Nb on Ti's site in amorphous Ti35Al15N50 (mean over sites) was studied in r2SCAN meta-GGA (remark: not checked against measurements; a learned potential made the glass; sites were chosen for an easy hop of the host's atom), where its attractive interaction energy with a neighbouring Ti vacancy (negative if repulsive) equals 0.10 eV, its vacancy-mediated migration barrier into an adjacent Ti vacancy equals 0.62 eV and its activation energy of the vacancy hop relative to that of Ti itself (difference in barriers minus vacancy binding) equals 0.00 eV.
Mg on Ti's site in amorphous Ti47N33O20 (mean over sites) was studied in r2SCAN meta-GGA (remark: not checked against measurements; a learned potential made the glass; sites were chosen for an easy hop of the host's atom), where its attractive interaction energy with a neighbouring Ti vacancy (negative if repulsive) equals 0.11 eV and its activation energy of the vacancy hop relative to that of Ti itself (difference in barriers minus vacancy binding) equals -0.73 eV.
Within PBEsol on r2SCAN geometries, substitutional platinum on an titanium site in a-TiN (mean value over the sites sampled) (remark: not checked against measurements; a learned potential made the glass; only 1 site gave a value; sites were chosen for an easy hop of the host's atom) is found to have an attractive interaction energy with a neighbouring Ti vacancy (negative if repulsive) of 0.01 eV.
Within PBEsol on r2SCAN geometries, substitutional yttrium on an titanium site in a-Ti38B25N37 (mean value over the sites sampled) (remark: not checked against measurements; a learned potential made the glass; only 2 sites gave a value; sites were chosen for an easy hop of the host's atom) is found to have an attractive interaction energy with a neighbouring Ti vacancy (negative if repulsive) of 0.72 eV and an activation energy of the vacancy hop relative to that of Ti itself (difference in barriers minus vacancy binding) of -1.54 eV.